Computed values

crystal  space group  system  functional  remark  defect formation energy [eV]
MnRuCoSn  F-43m, no. 216  neutral Co-on-Ru antisite defect, 32-atom cell, from the pure elements  LDA  doubtful: it includes the strain energy of another functional's geometry  -0.23